{"formula": "polar orthorhombic (Pca21) HfO2 with La on 6.25% of the cation sites and compensating vacancies on 1.56% of the O sites", "case": "(001) film at +1% biaxial strain, one quasi-random Hf30La2O63 cell", "xc": "r2SCAN+rVV10", "average Born effective charge of La [e]": 4.28, "average Born effective charge of Hf [e]": 5.17, "average Born effective charge of O [e]": -2.60}